DFT results

TiPu3Li4S8 (space group C2/m, monoclinic) was studied in DFT (r2SCAN), where its cohesion energy equals 4.58 eV/atom and its calculated density equals 5.46 g/cm^3.